- half-Heusler FeTiTe: r2SCAN formation energy -0.4 eV per atom
- Zn2P2S (I-4m2): r²SCANh static dielectric constant 9
- Mg<sub>2</sub>GeSe<sub>4</sub> (I-42m): DD-r²SCANH with spin-orbit coupling calculated band gap 3.5 eV; vs experiment: Mg2GeSe4 (orthorhombic, Pnma): band gap 2.02 eV (single crystal)
- AgInSiSe<sub>4</sub> (I-4): TASK calculated band gap 1.5 eV
- YTaRhIrSb2 (#24), (112) face: r2SCAN (remark: may be polar) surface energy 1.7 J/m²
- Sr2GaNbO6 (I4/m), gap: HSE06, wavelength: 193, period: 100, width: 30, height: 150: an index that was given by hand (remark: with an index that was given by hand) wire-grid transmittance at 193 nm 28 %, film's refractive index n at 193 nm 2.21, film's extinction coefficient k at 193 nm 1.16
- Tl<sub>2</sub>Mg<sub>8</sub>Te<sub>9</sub> (Pm-3m): r²SCAN+rVV10 volume 33 Å³ per atom
- Pd<sub>2</sub>Pt (C2/m): r²SCAN, intrinsic part, bands filled at 300 K spin Hall conductivity in r2SCAN with the spin along its own flow 421 ħ/e S/cm, spin Hall conductivity in r2SCAN 1449 ħ/e S/cm
- K2Cu2TiS4 (P42/mcm): r²SCAN+rVV10 shear modulus 22 GPa, Young's modulus 56 GPa
- ScAl<sub>18</sub>N<sub>17</sub> (P3m1): r²SCAN, from the optical spectrum plasma energy of the free electrons 2.50 eV
- K<sub>3</sub>AgAl<sub>4</sub>O<sub>8</sub> (P2<sub>1</sub>/c): Boltzmann equation in r²SCAN+rVV10 share of the lattice thermal conductivity that is tunnelling between modes in r2SCAN with dispersion forces at 300 K 49 %, mean width of the phonons, as a share of their frequency, in r2SCAN with dispersion forces at 300 K 3.4 %
- Nb<sub>2</sub>O<sub>3</sub>F<sub>3</sub> (F-43m): r2SCAN (remark: the magnetic order is undecided) largest atomic moment 0.25 μB, magnetisation 0.08 T, size of the spin polarisation at Fermi level 100 %, lead of parallel spins over the best other order 4 meV per magnetic atom
- Co2Pt (Cmcm), double counting: fixed, bands: r2scan, kelvin: 600: r²SCAN+DMFT at 600 K with a fixed double counting, paramagnetic, with an assumed rate for phonons resistivity at 600 K by DMFT 29 μΩ cm
- BiAlTe (Pnma), temperature: 600, bands: hse06, carriers: electrons, doping: 19: perturbation theory (r²SCAN) electronic permittivity, as AMSET was given it 10.5
- MgZn2-type KAu<sub>2</sub>: r2SCAN resistivity at 300 K of a square wire 8 nm wide in r2SCAN 28.1 μΩ cm
- BiAuO<sub>2</sub> (P2<sub>1</sub>2<sub>1</sub>2<sub>1</sub>): r2SCAN density 10.49 g/cm³, energy above competing phases 62 meV/atom, cohesive energy 3.62 eV/atom
- Ba<sub>3</sub>PdO<sub>4</sub> (Pnma): r²SCAN+rVV10 density 6.78 g/cm³, energy above competing phases 61 meV/atom, cohesive energy 5.15 eV/atom
- CaIn2GeN4 (I-42m): r2SCAN volume 14 Å³ per atom
- 2H-WTe<sub>2</sub>: r²SCAN+D4 density 9.38 g/cm³; vs experiment: WTe2 (orthorhombic, Pmn21): density 9.51 g/cm³
- ZnGeAs<sub>2</sub> (P-42c): HSE06 calculated least direct gap 0.47 eV, density 5.25 g/cm³, energy above competing phases 16 meV/atom; vs experiment: ZnGeAs2 (chalcopyrite, I-42d): band gap 1.16 eV, density 5.32 g/cm³
- ScMn<sub>6</sub>Si<sub>6</sub> (P6/mmm): r2SCAN density 5.34 g/cm³, energy above competing phases 2 meV/atom, cohesive energy 4.38 eV/atom, states at Fermi level 0.21 per eV per atom
- Al<sub>2</sub>Re<sub>2</sub>O<sub>9</sub> (Cmc2<sub>1</sub>): r2SCAN density 5.55 g/cm³, cohesive energy 5.96 eV/atom, states at Fermi level 0.127 per eV per atom
- Cu<sub>3</sub>O (P4<sub>2</sub>/nnm), temperature: 600, bands: hse06, doping: 21: Boltzmann transport at a constant relaxation time (r²SCAN's bands fitted to HSE06's, with spin-orbit coupling) Seebeck coefficient with 10²¹ holes per cm³ at 600 K from the bands alone 73 μV/K, conductivity mass with 10²¹ holes per cm³ at 600 K 1.62 mₑ, complexity factor with 10²¹ holes per cm³ at 600 K 0.7, peak power factor with holes at 600 K for 10 fs 8.2 μW/(cm K²), peak power factor with holes at 600 K for 10 fs along the best axis 10.1 μW/(cm K²), ratio of the best axis's peak power factor with holes at 600 K to the worst axis's at that doping 2.4
- Ta<sub>2</sub>WRe (Cmmm), spin-orbit: if heavy: the Boltzmann equation for a metal (r²SCAN, scaled by Ziman's formula, with PBEsol's spin-orbit correction) phonon-limited resistivity at 77 K by Ziman's formula in r2SCAN, with any correction for spin-orbit coupling 1.02 μΩ cm
- Na<sub>2</sub>BiNbO<sub>6</sub> (P2<sub>1</sub>/c): G0W0 with spin-orbit coupling calculated band gap 2.9 eV
- IrPt3Cu2Au2As (Amm2): r²SCAN+rVV10 bulk modulus 208 GPa
- PbLaInTe<sub>3</sub> (Imm2), temperature: 600, bands: hse06, carriers: holes, doping: 19: AMSET without the carriers' screening of phonons (r²SCAN's bands fitted to HSE06's, with spin-orbit coupling) rate at which polar phonons scatter holes in the pure crystal at 600 K 177.8 per ps, Seebeck coefficient with 10¹⁹ holes per cm³ at 600 K by AMSET 376 μV/K
- PtZr<sub>2</sub>Se<sub>6</sub> (P-31m): r²SCAN+rVV10, without spin-orbit coupling, averaged at 300 K, over all directions mean hole mass 0.69 mₑ
- Be<sub>5</sub>CN<sub>2</sub> (I-4m2): MPB, on r²SCAN with the gap of HSE06 shortest wavelength at which a waveguide's dispersion is anomalous 476 nm
- AgTaO<sub>3</sub> (R-3c): HSE06 calculated least direct gap 3.50 eV
- ScInSe2 (R-3m): HSE06 with spin-orbit coupling where it matters, at 300 K density-of-states mass of the electrons in HSE06 1.84 mₑ
- LiBeP (P6<sub>3</sub>mc): r2SCAN bulk modulus 83 GPa